r2SCAN+U gives CaFeO2 (space group P-421m) a largest atomic moment of 3.35 μB, a magnetisation of 0.00 T and a lead of parallel spins over the best other order of -92 meV per magnetic atom.
r²SCAN predicts that the Ga2O5Ti(043) surface (space group Cmcm) has a surface energy of 1.01 J/m².
r²SCAN gives CdGeRb2Se4 (space group I-42m) a volume of 30.0 Å³ per atom.
r²SCAN predicts that BeCu2Se4Si (space group I-4) has a formation energy of -0.51 eV per atom.
r2SCAN+rVV10 gives In3Ni (space group Pnma) a formation energy of -0.11 eV per atom.
r2SCAN+rVV10 gives silicon arsenide (SiAs) (space group P63/mmc) a volume of 22.9 Å³ per atom.
r2SCAN+rVV10 predicts that the As3Bi4S(011) surface (space group Pm) has a surface energy of 0.41 J/m².
r²SCAN predicts that Br2Li4O (space group I4/mmm) has a magnetic moment of 0.00 μB per atom.
r2SCAN+rVV10 predicts that the LiO2RbSn(11-2) surface (space group C2/m) (remark: a learned potential puts a cut that couldn't be used 0.09 J/m² lower) has a semilocal ionisation energy of 3.12 eV and a semilocal electron affinity of 1.26 eV.
r2SCAN+rVV10 gives AsBi2S2 (space group C2/m) a volume of 25.8 Å³ per atom.
r2SCAN+rVV10 gives the (112) surface plane of tin diselenide (SnSe2) (space group I4/mcm) a surface energy of 0.27 J/m².
the study of adsorption in BEEF-vdW (on RPBE's structures) predicts that the L10 AuFe(101) surface has a spread of the adsorption energy of COOH over BEEF-vdW's ensemble of 0.21 eV, a spread of the adsorption energy of COOH less that of HCOO over BEEF-vdW's ensemble of 0.15 eV and a spread of the adsorption energy of HCOO over BEEF-vdW's ensemble of 0.26 eV.